Computed values

MoPt2-type VPt₂ (space group No. 71), -1% biaxial strain in the (001) plane by mBEEF -> density of states within about 0.2 eV of the Fermi level 0.604 states/eV per atom, mean Fermi velocity 5.193 10⁵ m/s, energy relative to the unstrained cell 4.851 meV/atom, mean in-plane stress, positive in tension -5.327 GPa
Ti2InC (space group P63/mmc), -0.75% uniaxial strain along [0001] by LDA (VWN) -> density of states within about 0.2 eV of the Fermi level 0.319 states/eV per atom
VO₂(R), at 2.5 GPa by r2SCAN+SOC -> density of states within about 0.2 eV of the Fermi level 0.448 states/eV per atom, largest spin moment on one atom 1.108 μB, largest orbital moment on one atom, in size 0.021 μB
InGaTe (space group No. 156), +2% uniaxial strain along [0001], other dimensions held by HISS+SOC -> density of states within about 0.2 eV of the Fermi level 0.239 states/eV per atom, mean Fermi velocity 8.360 10⁵ m/s, energy relative to the unstrained cell 1.415 meV/atom, uniaxial stress, positive in tension 0.794 GPa
orthorhombic Cu₂GeSe₃, +1% biaxial strain in the (001) plane, other dimensions held by PBEsol -> density of states within about 0.2 eV of the Fermi level 0.163 states/eV per atom, energy relative to the unstrained cell 2.011 meV/atom, mean in-plane stress, positive in tension 1.475 GPa
Zr₂PdAl₃ (space group No. 166), +3% uniaxial strain along [1-100] by PBEsol -> density of states within about 0.2 eV of the Fermi level 0.991 states/eV per atom, energy relative to the unstrained cell 9.009 meV/atom, uniaxial stress, positive in tension 5.573 GPa
Mo₃NbN₄ (space group No. 139) by rVV10 -> density of states within about 0.2 eV of the Fermi level 0.721 states/eV per atom
Ti3In (space group I4/mmm), +1% uniaxial strain along [001] by LDA -> density of states within about 0.2 eV of the Fermi level 0.948 states/eV per atom, mean Fermi velocity 2.509 10⁵ m/s, energy relative to the unstrained cell 0.368 meV/atom, uniaxial stress, positive in tension 1.301 GPa
GaO (space group No. 216) by PBEsol+D3 -> density of states within about 0.2 eV of the Fermi level 0.365 states/eV per atom, mean Fermi velocity 6.205 10⁵ m/s, energy relative to the Immm structure 500.4 meV/atom
La4Sc (space group R-3m) by HSE06 -> density of states within about 0.2 eV of the Fermi level 1.120 states/eV per atom
ScNbB₂ (space group No. 38) by r2SCAN -> density of states within about 0.2 eV of the Fermi level 0.532 states/eV per atom, mean Fermi velocity 3.646 10⁵ m/s, Drude plasma energy (mean over directions) 4.306 eV, resistivity times mean free path, ρλ (mean over directions) 11.98 10⁻¹⁶ Ω m²
Ti3Ga (space group Pm-3n) by r2SCAN -> density of states within about 0.2 eV of the Fermi level 1.198 states/eV per atom, shear modulus (Hill average) 69.33 GPa, Young's modulus (Hill average) 175.2 GPa, elastic constant C11 222.6 GPa, elastic constant C12 73.98 GPa, elastic constant C44 66.20 GPa
ZrW2SSe5 (space group Cm) by GFN1-xTB (tight binding) -> density of states within about 0.2 eV of the Fermi level 0.333 states/eV per atom, shear modulus (Hill average) 21.83 GPa, Young's modulus (Hill average) 57.02 GPa, Poisson's ratio (Hill average) 0.306
ordered Ir₂Ge₀.₅Si₀.₅ (space group No. 123), on the lattice of Ni4GeSi by rev-vdW-DF2 -> density of states within about 0.2 eV of the Fermi level 0.608 states/eV per atom
LaNiO2 (space group P4/mmm), -3% biaxial strain in the (100) plane by MN15-L -> density of states within about 0.2 eV of the Fermi level 0.142 states/eV per atom, spin polarisation near the Fermi level -27.88 %, largest spin moment on one atom 1.076 μB
Cu₂Sb (space group No. 225) by OFR2 -> density of states within about 0.2 eV of the Fermi level 0.368 states/eV per atom, mean Fermi velocity 9.143 10⁵ m/s